First-principles data

ZnCs2F4 (space group I4/mmm), at the lattice parameters of Fr2ZnF4
functional: r2SCAN+D4+SOC
calculated band gap: 5.25 eV

Pb7STe6 (space group R-3m)
functional: revPBE0+SOC
calculated band gap: 0.73 eV

PtZr2Ti (space group Ama2)
functional: HISS
calculated band gap: 0.00 eV

GaAl3Mg4As4O4 (space group P1)
functional: HSE06
calculated band gap: 1.98 eV

Rh4TiHf3P4 (space group P-43m), at the lattice parameters of Hf3TiRh4As4
functional: PBEsol
calculated band gap: 0.81 eV

ZrHfSr2O6 (space group I4/m)
functional: r2SCAN0
calculated band gap: 6.55 eV

YNbO4 (yttrium orthoniobate) (space group Cmc21), at the lattice parameters of LaNbO4
functional: HSE06
calculated band gap: 4.47 eV
lab value: unstrained YNbO4 (C2/c): optical gap = 4.3 eV (luminescence excitation spectrum)

ordered KCl0.5Br0.5 (space group P4/mmm)
functional: r2SCANh
calculated band gap: 6.02 eV

Zn3TeS2 (space group I212121), (001) biaxial strain, ε = +2%
functional: r2SCAN+rVV10
calculated band gap: 1.35 eV

Ca2TaN3 (space group C2/c)
functional: HSEsol
calculated band gap: 2.19 eV

ordered Ta0.5Nb0.5N (space group Pmm2)
functional: r²SCAN
calculated band gap: 0.63 eV

zinc-blende cadmium(II) telluride (space group F-43m), +1.5% [110] uniaxial strain
functional: RS-DDH
calculated band gap: 1.42 eV
lab value: unstrained CdTe (cubic, F-43m): band gap = 1.45 eV